With r2SCAN+U shifted to the HSE06 gap, we obtain for KZn2UCl8 (R-3) a refractive index at 589 nm (E ⊥ c) of 1.78 and a refractive index for 589 nm light polarised parallel to the c-axis of 1.80. Calculations on YAs3O9 (Cc) with r2SCAN shifted to the HSE06 gap yield a refractive index along the b axis at 589 nm of 1.66, a refractive index at 589 nm approximately along c* of 1.67 and a refractive index n at 3° from [100] (λ = 589 nm) of 1.68. Calculations on Ca3Ag2Si4O14 (C2/c) with r2SCAN shifted to the HSE06 gap yield a refractive index n at 589 nm for polarisation normal to (100) of 1.95, a refractive index along the b axis at 589 nm of 2.00 and a refractive index for 589 nm light polarised parallel to the c-axis of 2.11. Calculations on KSn2(PO4)3 (R-3c) with r2SCAN shifted to the HSE06 gap yield a refractive index at 589 nm (E ⊥ c) of 1.61 and a refractive index for 589 nm light polarised parallel to the c-axis of 1.62. Calculations on K3Y2PuO6 (C2/m) with r2SCAN shifted to the HSE06 gap yield a refractive index at 589 nm approximately along c* of 1.81, a refractive index n at 7° from [100] (λ = 589 nm) of 1.94 and a refractive index along the b axis at 589 nm of 1.95. With r2SCAN shifted to the HSE06 gap, we obtain for BiPO4 (Pmn21) a RI at 589 nm (along a) of 2.01, a refractive index along the b axis at 589 nm of 2.00 and a refractive index for 589 nm light polarised parallel to the c-axis of 2.01. With r2SCAN+rVV10 shifted to the HSE06 gap, we obtain for BiAuS2 (P1) a principal index of refraction at λ = 589 nm with vibration direction 45° from c of 3.72, a refractive index n at 39° from [100] (λ = 589 nm) of 3.77 and a principal index of refraction at λ = 589 nm with vibration direction 49° from c of 3.93. With r2SCAN+rVV10 shifted to the HSE06 gap, we obtain for BaAg2SiTeSe3 (Cm) a refractive index n at 6° from [100] (λ = 589 nm) of 2.72, a refractive index along the b axis at 589 nm of 2.96 and a refractive index at 589 nm approximately along c* of 3.04. With r2SCAN shifted to the HSE06 gap, we obtain for Na2PbPuF8 (Pmmm) a RI at 589 nm (along a) of 1.66, a refractive index along the b axis at 589 nm of 1.62 and a refractive index for 589 nm light polarised parallel to the c-axis of 1.72. Calculations on In3NpCl7 (Cm) with r2SCAN+rVV10 shifted to the HSE06 gap yield a refractive index n at 8° from [100] (λ = 589 nm) of 2.32, a refractive index along the b axis at 589 nm of 2.34 and a refractive index at 589 nm approximately along c* of 2.52. Calculations on BaAl2S4 (I422) with r2SCAN+rVV10 shifted to the HSE06 gap yield a refractive index at 589 nm (E ⊥ c) of 2.10 and a refractive index for 589 nm light polarised parallel to the c-axis of 2.14. With r2SCAN+rVV10 shifted to the HSE06 gap, we obtain for Pb(O2)Br2 (C2/m) a refractive index at 589 nm approximately along c* of 1.91, a refractive index along the b axis at 589 nm of 2.00 and a refractive index n at 5° from [100] (λ = 589 nm) of 2.06. Calculations on NaLi2TlBr6 (R3) with r2SCAN+rVV10 shifted to the HSE06 gap yield a refractive index at 589 nm (E ⊥ c) of 2.19 and a refractive index for 589 nm light polarised parallel to the c-axis of 2.17. Calculations on KAs (P212121) with r2SCAN+rVV10 shifted to the HSE06 gap yield a RI at 589 nm (along a) of 3.18, a refractive index along the b axis at 589 nm of 2.89 and a refractive index for 589 nm light polarised parallel to the c-axis of 2.93. With r2SCAN+rVV10 shifted to the HSE06 gap, we obtain for BaNd2S4 (Pnma) a RI at 589 nm (along a) of 2.53, a refractive index along the b axis at 589 nm of 2.55 and a refractive index for 589 nm light polarised parallel to the c-axis of 2.54. With r2SCAN shifted to the HSE06 gap, we obtain for Rb2CdPu3O12 (P1) a refractive index for 589 nm light polarised at an angle of 35° to the b-axis of 2.13, a principal index of refraction at λ = 589 nm with vibration direction 53° from c of 2.21 and a refractive index n at 52° from [100] (λ = 589 nm) of 2.42.